Task: estimate the PBEsol result for Fe₆CAs₂ (P-31m) (pressurized to 10 GPa).
Answer: net magnetization 0.96 Bohr magnetons per atom